Within r²SCAN with spin–orbit coupling, holes in Y2Ti2O7 in C2/m is found to have a maximum PF/τ at 300 K of 14 ×10¹⁰ W/(m K² s), a maximum PF/τ at 600 K of 25 ×10¹⁰ W/(m K² s) and a maximum PF/τ at 900 K of 29 ×10¹⁰ W/(m K² s).